First-principles data

reaction Si(CH3)(N(C(CH3)(NCH3))(CH3))* → Me-amd* + SiCH3* on Ru(0001), Me-amd: N,N'-dimethylacetamidinate by harmonic transition-state theory on rev-vdW-DF2 (remark: this method missed its lab check on barriers) => lg(k_fwd/s⁻¹) at 200 °C 10.2, lg(k_fwd/s⁻¹) at 300 °C 10.8, lg(k_fwd/s⁻¹) at 400 °C 11.2, log10 of the site-normalized backward rate constant in s⁻¹ at unit coverages, 300 °C 7.2
C-type Y2O3, point defect Be_Y, on the 8a site with 6 O neighbours at a mean 2.28 Å by HSE06 hybrid DFT (remark: the host's gap may be too narrow; not checked against measurements) => charge-state transition level (+2/+3) referenced to the VBM 0.97 eV, charge-state transition level (+2/+3) under the CBM 4.68 eV
solute Zn atom at the [001] symmetric tilt CSL boundary Σ17(410) in fcc Cu, substituting for Cu 1.1 Å from the boundary plane, one solute atom per 0.79 nm² by r2SCAN meta-GGA (remark: this method missed its lab check) => E_seg relative to a substitutional site in bulk Cu (negative if bound) -0.07 eV
isolated Zn atom on substrate-free 1H-MoS2 single layer with a same-side S vacancy pair on nearest-neighbour sites of the upper face by r²SCAN+rVV10 (remark: this method missed its lab check) => E_sheet + E_free atom − E_sheet+atom at the most stable site 1.05 eV, ΔETS for atom permeation, referenced to the gas-phase atom 2.43 eV, energy relative to bulk Zn at its deepest site 0.63 eV, energy relative to bulk Zn at the transition state for passing through 4.11 eV, energy of the lowest-energy site referenced to the adatom on the pristine sheet -0.86 eV, energy of the penetration transition state referenced to the adatom on the pristine sheet 2.62 eV
the gas-phase reaction In(OEt)3 → In(OH)(OEt)2 + C2H4 by transition-state theory on ωB97M(2)//PBE0-D3(BJ) (remark: not checked against measurements) => log10[k∞(200 °C)/s⁻¹] -14.5, log10[k∞(300 °C)/s⁻¹] -9.5, log10[k∞(400 °C)/s⁻¹] -6.0
bond-breaking step that turns adsorbed Al(CH3)ClI into adsorbed Al(CH3)Cl plus iodine adatom on Al/Sc-terminated Al3Sc(111) by RPBE//rev-vdW-DF2 (remark: this method puts whole depositions too far uphill) => ΔE of reaction with adsorbates at infinite separation -0.19 eV
amorphous InGaZnO4, O atom (neighbours Ga at 1.93 Å (which has 5 O), In at 2.16 Å (6 O), In at 2.20 Å (6 O)), defect-free, quenched sample 4, 1 eV broadening, energy scale calibrated to ZnO's measured peak by LAK with a full core hole on r²SCAN geometries (remark: not checked against measurements; a learned potential made the glass) => O K-edge XANES peak height (absolute cross section, peak 1 of 3) 1.17 Mb, X-ray absorption cross-section σ at the 2nd of 3 O K-edge peaks 0.65 Mb, absolute height of the 3rd of 3 oxygen K-edge absorption peaks 0.63 Mb
a-SiO2 (4.1 OH/nm²), reaction C3H9Si* + H2 → C3H10Si + H* at a full inhibitor layer of hexamethyldisilazane (bound by SiMe3(NHSiMe3) + H* → SiC3H9* + SiC3H11N; 2.8 per nm²), 1.45 nm² cell, gas at 10 Pa by transition-state theory on rev-vdW-DF2//r²SCAN+rVV10 (remark: r2SCAN+rVV10 missed its lab check on layers' densities and losses; one patch of a glass that a learned potential made; the loss may only thin the layer; the slab has a lower form) => log₁₀ of the net reaction rate per surface site (s⁻¹) at 150 °C, side reactions ignored -25.9, log₁₀ of the net reaction rate per surface site (s⁻¹) at 250 °C, side reactions ignored -20.4, log₁₀ of the net reaction rate per surface site (s⁻¹) at 350 °C, side reactions ignored -16.6, log₁₀ of the net reaction rate per surface site (s⁻¹) at 450 °C, side reactions ignored -13.9
perovskite BaTiO3 with 1 Al_Ti and 1 Ta_Ti substitutions in 8 formula units, lowest arrangement found, stress-free, space group Cm, pseudocubic axes a ≤ b ≤ c by DFT-LDA (remark: the same calculation in PBEsol on the r2SCAN+rVV10 structure missed its lab check) => clamped-ion permittivity ε∞,a 5.97, ε∞ along b 5.92, ε∞ (E ∥ c) 5.92
reaction Ni(iPr-dad)* → Ni(CH3CH(CH3)NCHCNCH(CH3)CH3)* + H* on Si-terminated NiSi2(111), iPr-dad: 1,4-diisopropyl-1,4-diazabutadiene by optB88-vdW//rev-vdW-DF2 (remark: the same calculation in rev-vdW-DF2 missed its lab check) => forward activation barrier from the adsorbed reactant 1.10 eV
β-Si3N4(0001) with 6.0 NH2 and 6.0 NH per nm², reaction N-MoCl4* + NH3 → N-MoCl3(NH2)* + HCl (co-reactant's ligand exchange; following N-H* + MoCl5 → N-MoCl4* + HCl; the grafted Mo is bonded to one N of the surface; one surface proton has also moved), 1.50 nm² cell by transition-state theory on HSE06-D3(BJ)//r²SCAN+rVV10 (remark: r2SCAN+rVV10 missed its lab check on barriers; the products lie above the transition state) => log rate (base 10, s⁻¹ per free site) with the gas at 1 Torr as the initial state, at 100 °C -3.0, log rate (base 10, s⁻¹ per free site) with the gas at 1 Torr as the initial state, at 200 °C -1.7, log rate (base 10, s⁻¹ per free site) with the gas at 1 Torr as the initial state, at 300 °C -0.8, log rate (base 10, s⁻¹ per free site) with the gas at 1 Torr as the initial state, at 400 °C -0.1, base-10 logarithm of the rate constant (s⁻¹) at 100 °C, with the adsorbed state as the initial state -2.7, base-10 logarithm of the rate constant (s⁻¹) at 200 °C, with the adsorbed state as the initial state 0.8
amorphous In-Ga-Zn oxide (In:Ga:Zn = 1:4:1), Ga atom (bonded to 5 O; 3.44 Å from the defect) at interstitial H (charge -1; as H on metal; nearest metals Zn at 1.6 Å, Ga at 1.8 Å, Ga at 2.7 Å, Ga at 3.4 Å and Ga at 3.4 Å) by r2SCAN meta-GGA (remark: not checked against measurements; a learned potential made the glass; usually not the lowest form at this charge; without the cell's charged background, about 0.2 eV higher per unit of positive charge; with the core hole its sign may differ) => Ga 1s binding energy shift without final-state effects, relative to the Ga average in the defect-free film 0.17 eV, ΔEB(Ga 1s, initial state) with respect to the same site in the defect-free cell -0.40 eV